Simulation summary

Formula  Symmetry  Functional  Total energy with respect to the I$\bar{4}$2m-ordered phase [meV atom⁻¹]
Al4AsSb3  Amm2  r2SCAN meta-GGA  13.98